Computed values

ordered MgS0.5Se0.5 (R-3m) by vdW-DF -> softest optical mode frequency at q = 0 (negative if unstable) 119.8 cm⁻¹
ordered In0.5Al0.5B2N3 (P3m1) by PET-OMat-S (machine-learned potential) -> softest optical mode frequency at q = 0 (negative if unstable) 122.4 cm⁻¹
LaLuAl2O6 (I-42m) by CHGNet 0.3.0 (machine-learned potential) -> softest optical mode frequency at q = 0 (negative if unstable) -134.0 cm⁻¹
monoclinic indium monoselenide (C2/m), uniaxially strained by +1.5% along [010] by PBE+D3(BJ) -> softest optical mode frequency at q = 0 (negative if unstable) 49.80 cm⁻¹
Mg3SeTe2 (Imm2), uniaxially strained by +3% along [100] by PBEsol -> softest optical mode frequency at q = 0 (negative if unstable) 51.99 cm⁻¹, one-third of the trace of the high-frequency dielectric tensor 5.407
TiO2 (P6222), -1% biaxial strain in the (10-10) plane by PBE -> softest optical mode frequency at q = 0 (negative if unstable) -34.65 cm⁻¹, one-third of the trace of the high-frequency dielectric tensor 3.655, mean long-wavelength refractive index 1.912 [measured: unstrained TiO2 (anatase, I41/amd): refractive index 2.52 (mean index); unstrained TiO2 (rutile, P42/mnm): electronic permittivity 7 (single crystal, direction not clearly stated)]
CrSBr (chromium sulfide bromide) (Pmmn), under 2 GPa by rev-vdW-DF2 -> softest optical mode frequency at q = 0 (negative if unstable) 81.47 cm⁻¹
CoF2 (P42/mnm), +1.6% biaxial strain in the (001) plane by PW91 -> softest optical mode frequency at q = 0 (negative if unstable) 96.04 cm⁻¹
AlV3O6 (R3) by SevenNet-0 (machine-learned potential) -> softest optical mode frequency at q = 0 (negative if unstable) 146.5 cm⁻¹
Pb2HfTiO6 (Pmm2) by SevenNet-l3i5 (machine-learned potential) -> softest optical mode frequency at q = 0 (negative if unstable) -70.60 cm⁻¹
ordered K0.5Li0.5O (P6_3/mmc) by PBEsol -> softest optical mode frequency at q = 0 (negative if unstable) -177.1 cm⁻¹
MnFe (P4/mmm), uniaxially strained by +0.8% along [001] by PBEsol (remark: doubtful) -> softest optical mode frequency at q = 0 (negative if unstable) 161.4 cm⁻¹